crystal; case; theory; PKA kinetic energy at t = 8.04 fs [eV]; PKA kinetic energy at t = 11.76 fs [eV]; PKA kinetic energy at t = 15.55 fs [eV]; PKA kinetic energy at t = 23.35 fs [eV]; PKA kinetic energy at t = 35.91 fs [eV]; PKA kinetic energy at t = 50.48 fs [eV]
diantimony tritelluride (Sb₂Te₃); Sb primary knock-on atom (PKA), tetradymite structure, 6-fold coordinated by Te, 140-atom supercell at 0 K, r2SCAN+rVV10 lattice constants, recoil ~3° from [0001̄] and 49° from a bond direction, impact parameter 2.3 Å with the Sb atom 4.0 Å ahead, single trajectory at 5.76 eV recoil energy; r2SCAN molecular dynamics; 5.66; 5.54; 5.37; 4.89; 3.84; 2.53